Calculated properties

Q: What does RPBE//r²SCAN+rVV10 give for the reaction O-H* + InEt3 → O-InEt2* + C2H6 (first ligand exchange) on (101)-oriented alpha-cristobalite SiO2 with a silanol number of 4.9 OH/nm2 (all single silanols) (1.63 nm² cell) (remark: r2SCAN+rVV10 missed its lab check on barriers)?
A: The E_act (adsorbed reactants → TS) is 0.43 eV, the ΔE‡ relative to separated reactants is 0.78 eV, the reverse barrier from the adsorbed products is 1.70 eV and the overall ΔE‡ including the desorption step (greatest rise from any state to any that follows it) is 0.78 eV.

Q: What does r²SCAN+rVV10 give for the etch step (*Ge)(*GeF)GeF2 + HF(g) → (*GeF)GeF3 + *GeH (HF breaking the Ge-Ge back bond; once the site has reacted with 1 F2) on F-covered Ge(110) with one adatom bound to each topmost Ge (1.36 nm² cell) (remark: this method missed its lab check on barriers)?
A: The E_act (adsorbed reactants → TS) is 1.19 eV, the E(TS) − E(separated reactants) is 0.72 eV and the reverse barrier is 1.14 eV.